First-principles data

Calculations on ordered W$_{0.25}$Mo$_{0.75}$ (#10) (+3% uniaxial strain along [100]) with DFT (PBEsol) yield a density of states within about 0.2 eV of the Fermi level of 0.581 states/eV per atom, a mean Fermi velocity of 6.969 10⁵ m/s, an energy relative to the unstrained cell of 11.87 meV/atom and a uniaxial stress, positive in tension of 8.719 GPa.
Calculations on Y$_{2}$Zr$_{3}$Al$_{3}$ (#38) (+1% biaxial strain in the (010) plane) with DFT (PBE) yield a density of states within about 0.2 eV of the Fermi level of 0.861 states/eV per atom, an energy relative to the unstrained cell of 0.832 meV/atom and a mean in-plane stress, positive in tension of 0.589 GPa.